Calculated properties

| Compound | Symmetry | Theory | r2SCAN energy change on adsorption of H₂O without dissociation [eV] |
|---|---|---|---|
| InNbHf₂(110) slab | Cmcm, orthorhombic | DFT-r2SCAN | -1.02 |